MnH2Te2 (C2/m) by HSE06 → computed energy gap 0.00 eV